First-principles data

With HSE06 ΔSCF on r²SCAN+rVV10 geometries, we obtain for a surface Al atom (bonded to 5 O, and to N of the adsorbate; 1.8 Å below the adsorbate-free surface's top heavy atom) beside intact adsorbed HNEt2 on amorphous Al$_2$O$_3$ with 7.2 OH groups/nm² (at a coverage of 0.90/nm²) (remark: one small patch, and a learned potential made the glass; the surface is metastable, as it has a lower form; its calibration, in a metal, may not carry over) an Al 2p3/2 BE (vs. E$_{vac}$ of the adsorbate-free surface, one-point calibration to experiment) of 79.76 eV.